Computed values

Crystal & Space group & Functional & Remark & Result \\
\hline
SmYV$_2$O$_6$ & P2$_1$/m & r2SCAN & 4f moments left out & total magnetic moment per atom 0.00 μB/atom \\
WPd$_3$ & P6$_3$/mmc & r2SCAN & - & calculated band gap 0.00 eV \\